[DFT (r2SCAN)] TaMoC in P3m1, #156: shear modulus = 159 GPa, Young's modulus = 400 GPa, Poisson ratio = 0.26, density = 12.2 g/cm³, hydrostatic bulk modulus = 275 GPa, universal anisotropy index = 0.27
[DFT (r2SCAN)] MgAg6Sn in P4/mmm: shear modulus = 22.8 GPa, Young's modulus = 62.9 GPa, Poisson ratio = 0.38, density = 9.06 g/cm³, hydrostatic bulk modulus = 89.0 GPa, universal anisotropy index = 4.4